Simulation summary

formula & symmetry & functional & remark & bulk modulus [GPa] \\
\hline
Zn2VO4 & C2/m & PBEsol & - & 97 \\
ordered Mg$_{0.5}$Zn$_{0.5}$Se & Pna2$_{1}$ & PET-OMat-S (machine-learned potential) & - & 50 \\
WMo$_{2}$Cr & P4/mmm & PBEsol & - & 286 \\
Ca2PdAl3 & P63/mmc & PET-OMAD-S (machine-learned potential) & - & 67 \\
Cs$_{2}$LiAgBr$_{2}$Cl$_{2}$ & Pmm2 & PBEsol & - & 18 \\
Ag$_{2}$SnTe$_{3}$ & Fdd2 & PET-OMat-S (machine-learned potential) & - & 35 \\
SrRuAgP & P4/nmm & MACE-MPA-0 (machine-learned potential) & - & 59 \\
Ca$_{4}$Sb$_{2}$N & I4/mmm & PET-OMAD-S (machine-learned potential) & - & 48 \\
RuCo$_{4}$Cu$_{9}$ & P$\bar{6}$m2 & MACE-MPA-0 (machine-learned potential) & - & 158 \\
Sr3Au2Sn4 & C2/m & r2SCAN & - & 50 \\
Pt$_{5}$Sn$_{2}$ & P4/mmm & PBEsol & - & 199 \\
HfNb$_{3}$Pt$_{4}$Ge$_{4}$ & Pm & MACE-MPA-0 (machine-learned potential) & - & 211 \\
Mn$_{2}$Fe$_{4}$Pt$_{3}$Ni$_{3}$ & P4mm & MACE-MPA-0 (machine-learned potential) & - & 181 \\
NaLiPb$_{2}$S$_{3}$ & Cm & r2SCAN & - & 24 \\
CaYAsS & R3m & PET-MAD-S 1.6 (machine-learned potential) & - & 60 \\
Sc$_{3}$Au$_{2}$Ga$_{4}$ & C2/m & PET-MAD-S 1.6 (machine-learned potential) & - & 93 \\
IrRh$_{2}$Al$_{3}$ & P4/mmm & PET-MAD-S 1.6 (machine-learned potential) & - & 181 \\
WNi$_{6}$Cu$_{5}$ & Cmmm & EAM (force field) & doubtful: it relaxed to a cell whose proportions differ from the given one's by over 8% & 155 \\
Ca2Y4AlGaO2 & I4/mmm & r2SCAN & - & 79 \\
CaPd$_{12}$ & P6/mmm & PBEsol & - & 164 \\
Cu$_{2}$HgSiS$_{4}$ & I$\bar{4}$2m & PBEsol & - & 85 \\
YAgCuIn & F-43m & PET-OMat-S (machine-learned potential) & - & 77 \\
Ba$_{2}$Hf$_{2}$ZrO$_{8}$ & C2/m & r2SCAN & - & 113 \\
IrNiCu$_{2}$ & P4mm & PBEsol & - & 222 \\